Computed values

crystal, case, method, remark, nuclear quadrupole coupling constant C_Q of ⁷¹Ga [MHz], quadrupolar asymmetry parameter ηQ
amorphous InGaZnO4 of low density (5.53 g/cm³), "Ga atom (bonded to 4 O; 3.05 Å from the defect) at an O vacancy (charge +2; the missing O was bonded to 3 Ga and 1 Zn; nearest metals Ga at 2.1 Å, Zn at 2.3 Å, Ga at 2.4 Å, Ga at 2.4 Å and Ga at 3.1 Å)", r2SCAN, such values missed their lab check; a learned potential made the glass, 15.1, 0.53